Simulation summary

DFT-r2SCAN gives CuPb3Ge5O14 in C2/c, #15 a calculated band gap of 1.81 eV.